Computed values

When the reaction O-H* + Ni(acac)2 → O-Ni(acac)* + Hacac (first ligand exchange) on α-cristobalite SiO₂(101) terminated by 4.9 non-geminal single silanol groups per nm² (1.63 nm² simulation cell) is calculated with r²SCAN+rVV10, the interatomic distance of the newly created Ni-O bond in the reaction product is 1.83 Å.